Calculated properties

formula, space group, case, theory, remark, result
sapphire (Al2O3), -, "Si-vacancy pair (Si_Al–V_O), charge -2, spin 1/2, about C1 symmetry, nucleus: O with 4 Al at 1.87 to 1.94 Å, 3.36 Å from the atom with the most spin", PBEsol on HSE06 geometries, -, isotropic ¹⁷O hyperfine coupling a -18.8 MHz; axial ¹⁷O hyperfine coupling b (A∥ = a + 2b) -2.23 MHz; net spin on the atom (in its Voronoi cell) 0.021 electrons
alpha-quartz SiO2, -, "As-B pair (As_Si–B_Si), charge +1, spin 1/2, about C1 symmetry, nucleus: O with 1 B at 1.49 Å and 1 Si at 1.70 Å, with the most spin", DD-PBE0 on HSE06 geometries, "HSE06, which gave the structure, may spread the hole too far", isotropic ¹⁷O hyperfine coupling a -64.0 MHz; axial ¹⁷O hyperfine coupling b (A∥ = a + 2b) -103 MHz; quadrupole coupling eQVzz/h of ¹⁷O 9.84 MHz; net spin on the atom (in its Voronoi cell) 0.633 electrons
rutile TiO2, P42/mnm, "vacancy of Ti, charge -3, spin 1/2, about C1 symmetry, nucleus: O with 2 Ti at 1.75 to 1.85 Å, 2.8 Å from the atom with the most spin", DD-PBE0 on HSE06 geometries, this charge is never the stable one, isotropic ¹⁷O hyperfine coupling a -3.85 MHz; axial ¹⁷O hyperfine coupling b (A∥ = a + 2b) -4.08 MHz; quadrupole coupling eQVzz/h of ¹⁷O -0.81 MHz; net spin on the atom (in its Voronoi cell) 0.026 electrons
polar orthorhombic HfO2, #29, "vacancy-vacancy pair (V_O–V_O), charge +1, spin 1/2, on the O site with 3 Hf at a mean 2.10 Å and the O site with 4 Hf at a mean 2.18 Å, about C1 symmetry, nucleus: O with 3 Hf at 2.05 to 2.16 Å, 2.11 Å from the atom with the most spin", PBEsol on HSE06 geometries, the electron may be partly the host's own, isotropic ¹⁷O hyperfine coupling a -8.75 MHz; axial ¹⁷O hyperfine coupling b (A∥ = a + 2b) -2.73 MHz; quadrupole coupling eQVzz/h of ¹⁷O 0.74 MHz; net spin on the atom (in its Voronoi cell) 0.039 electrons